WMo8 in I4/mmm | PET-OMat-S (machine-learned potential) | energy of formation 0.00 eV per atom